Ti$_6$O(10$\bar{1}$1) on top of Cu(100), coincidence cell 2 by r2SCAN+rVV10 => work of separation 3.61 J/m², shortest distance across 2.36 Å, contact potential -1.10 eV
NaInSe$_2$(10$\bar{1}$4) on top of CaF$_2$(110) by r2SCAN+rVV10 => work of separation 0.640 J/m², shortest distance across 2.24 Å, interface dipole 1.30 eV
GaP(110) deposited on RuSi(110) by r2SCAN+rVV10 with HSE06 band edges => valence offset (film less substrate) -0.981 eV, conduction offset (film less substrate) 0.536 eV
Al(111) on top of AlNbO$_4$(20$\bar{1}$), coincidence cell 4 by r2SCAN+rVV10 => shortest distance across 1.88 Å, interface dipole 0.379 eV